Task: estimate the r2SCAN result for TaAu3Al2 (space group P4/mmm).
Answer: mass per unit volume 13.92 g/cm³, average nearest-neighbor distance 2.757 Å, cell length a 3.017 Å, lattice parameter c 10.83 Å and d_avg (Au site to first-shell neighbours) 2.926 Å